Within ωB97M-V//ωB97X-D3(BJ), gaseous AsHMe2 (name: dimethylarsine) is found to have an energy of the relaxed cation relative to the cation at the neutral geometry of -0.64 eV.

gaseous HfCp(OH)2 (name: (cyclopentadienyl)dihydroxohafnium) was studied in ωB97M-V//ωB97X-D3(BJ), where its energy of the relaxed cation relative to the cation at the neutral geometry equals -0.12 eV.

Within ωB97M-V//ωB97X-D3(BJ), gaseous PbH2 (name: lead dihydride) is found to have a cation relaxation energy, E(relaxed) − E(at neutral geometry), for a cation in loosely bound fragments of -1.81 eV and an energy of the optimised anion relative to the vertically formed anion of -0.01 eV.

Within ωB97M-V//ωB97X-D3(BJ), gaseous Cr(OH) (name: hydroxochromium) is found to have an energy of the relaxed cation relative to the cation at the neutral geometry of -0.11 eV and an energy of the optimised anion relative to the vertically formed anion of -0.03 eV.

gaseous Rh(CNMe) (name: (methyl isocyanide)rhodium) was studied in ωB97M-V//ωB97X-D3(BJ), where its energy of the relaxed cation relative to the cation at the neutral geometry equals -0.16 eV and its energy of the optimised anion relative to the vertically formed anion equals -0.43 eV.

gaseous InMe2(OAc) (name: (acetato)dimethylindium) was studied in ωB97M-V//ωB97X-D3(BJ), where its energy of the relaxed cation relative to the cation at the neutral geometry equals -1.02 eV.

Within ωB97M-V//ωB97X-D3(BJ), gaseous Ga(OEt)2 (name: diethoxogallium) is found to have an energy of the relaxed cation relative to the cation at the neutral geometry of -1.24 eV and an energy of the optimised anion relative to the vertically formed anion of -0.64 eV.

gaseous B(vinyl)Cl2 (name: dichloro(vinyl)borane) was studied in ωB97M-V//ωB97X-D3(BJ), where its energy of the relaxed cation relative to the cation at the neutral geometry equals -0.54 eV and its energy of the optimised anion relative to the vertically formed anion equals -0.26 eV.

gaseous SrH2 (name: strontium dihydride) was studied in ωB97M-V//ωB97X-D3(BJ), where its energy change of the cation on relaxation from the neutral geometry (with rearrangement) equals -2.41 eV and its energy of the optimised anion relative to the vertically formed anion equals -0.08 eV.

Within ωB97M-V//ωB97X-D3(BJ), gaseous ZnEt2(NHMe2) (name: (dimethylamine)diethylzinc) is found to have an energy of the relaxed cation relative to the cation at the neutral geometry of -0.87 eV.

Within ωB97M-V//ωB97X-D3(BJ), gaseous TiCp(NMe2)3 (name: (cyclopentadienyl)tris(dimethylamido)titanium) is found to have an energy of the relaxed cation relative to the cation at the neutral geometry of -0.52 eV.

Within ωB97M-V//ωB97X-D3(BJ), gaseous SnEt3Cl (name: chlorotriethyltin) is found to have an energy of the relaxed cation relative to the cation at the neutral geometry of -0.87 eV.

gaseous Au(PMe3) (name: (trimethylphosphine)gold) was studied in ωB97M-V//ωB97X-D3(BJ), where its energy of the relaxed cation relative to the cation at the neutral geometry equals -0.16 eV.

Within ωB97M-V//ωB97X-D3(BJ), gaseous PO2(OH) (name: hydroxodioxophosphorus) is found to have an energy of the relaxed cation relative to the cation at the neutral geometry of -0.49 eV and an energy of the optimised anion relative to the vertically formed anion of -1.04 eV.

Within ωB97M-V//ωB97X-D3(BJ), gaseous HNO3 (name: nitric acid) is found to have a cation relaxation energy, E(relaxed) − E(at neutral geometry), for a cation in loosely bound fragments of -1.17 eV.

gaseous CoCl(OH) (name: chloro(hydroxo)cobalt) was studied in ωB97M-V//ωB97X-D3(BJ), where its energy of the relaxed cation relative to the cation at the neutral geometry equals -0.17 eV and its energy of the optimised anion relative to the vertically formed anion equals -0.20 eV.

gaseous Sc(OH)2 (name: dihydroxoscandium) was studied in ωB97M-V//ωB97X-D3(BJ), where its energy of the relaxed cation relative to the cation at the neutral geometry equals -0.14 eV and its energy of the optimised anion relative to the vertically formed anion equals -0.02 eV.

gaseous FeH(CO)4 (name: tetracarbonylhydridoiron) was studied in ωB97M-V//ωB97X-D3(BJ), where its energy of the relaxed cation relative to the cation at the neutral geometry equals -0.40 eV and its energy of the optimised anion relative to the vertically formed anion equals -0.67 eV.

Within ωB97M-V//ωB97X-D3(BJ), gaseous GeCl(OH)3 (name: chlorotrihydroxygermane) is found to have an energy of the relaxed cation relative to the cation at the neutral geometry of -0.92 eV.

gaseous B(OH)2 (name: dihydroxoboron) was studied in ωB97M-V//ωB97X-D3(BJ), where its energy of the relaxed cation relative to the cation at the neutral geometry equals -1.69 eV and its energy of the optimised anion relative to the vertically formed anion equals -0.24 eV.

Within ωB97M-V//ωB97X-D3(BJ), gaseous V(iPr)Cl3 (name: trichloro(isopropyl)vanadium) is found to have an energy change of the cation on relaxation from the neutral geometry (with rearrangement) of -0.75 eV and an energy of the optimised anion relative to the vertically formed anion of -0.53 eV.

gaseous ScS (name: scandium monosulfide) was studied in ωB97M-V//ωB97X-D3(BJ), where its energy of the relaxed cation relative to the cation at the neutral geometry equals -0.03 eV and its energy of the optimised anion relative to the vertically formed anion equals -0.05 eV.

Within ωB97M-V//ωB97X-D3(BJ), gaseous ReI2 (name: rhenium diiodide) is found to have an energy of the relaxed cation relative to the cation at the neutral geometry of -0.34 eV and an energy of the optimised anion relative to the vertically formed anion of -0.03 eV.

Within ωB97M-V//ωB97X-D3(BJ), gaseous Zn(SiH3) (name: (silyl)zinc) is found to have an energy of the relaxed cation relative to the cation at the neutral geometry of -0.28 eV and an energy of the optimised anion relative to the vertically formed anion of -0.22 eV.

Within ωB97M-V//ωB97X-D3(BJ), gaseous MoCl2Br3 (name: tribromodichloromolybdenum) (remark: a ground state's spin is unsure) is found to have an energy of the relaxed cation relative to the cation at the neutral geometry of -0.11 eV.

gaseous NbBr (name: niobium monobromide) was studied in ωB97M-V//ωB97X-D3(BJ), where its energy of the relaxed cation relative to the cation at the neutral geometry equals -0.10 eV.

Within ωB97M-V//ωB97X-D3(BJ), gaseous Nb(O)H (name: hydridooxoniobium) is found to have an energy of the relaxed cation relative to the cation at the neutral geometry of -0.11 eV.

gaseous C6H6 (name: benzene) was studied in ωB97M-V//ωB97X-D3(BJ), where its energy of the relaxed cation relative to the cation at the neutral geometry equals -0.16 eV.

gaseous Sn(CF3) (name: (trifluoromethyl)tin) was studied in ωB97M-V//ωB97X-D3(BJ), where its energy of the relaxed cation relative to the cation at the neutral geometry equals -0.08 eV and its energy of the optimised anion relative to the vertically formed anion equals -0.10 eV.

gaseous HfCl (name: hafnium monochloride) was studied in ωB97M-V//ωB97X-D3(BJ) (remark: spin-contaminated), where its energy of the relaxed cation relative to the cation at the neutral geometry equals -0.14 eV.

Within ωB97M-V//ωB97X-D3(BJ), gaseous Mo(OAc)3 (name: tris(acetato)molybdenum) is found to have an energy of the relaxed cation relative to the cation at the neutral geometry of -0.86 eV.

Within ωB97M-V//ωB97X-D3(BJ), gaseous ZrCl(OMe)2 (name: chlorodimethoxozirconium) is found to have an energy of the relaxed cation relative to the cation at the neutral geometry of -0.25 eV and an energy of the optimised anion relative to the vertically formed anion of -0.05 eV.